With r2SCAN+rVV10, we obtain for Pt2TiS6 [C2/m] an electric field gradient (EFG) Vzz at titanium nuclei of -1.26 ×10²¹ V/m², a η of the EFG at Ti of 0.33, an abs(CQ) for Ti of 7.52 MHz and a highest Ti NQR frequency of 1.59 MHz.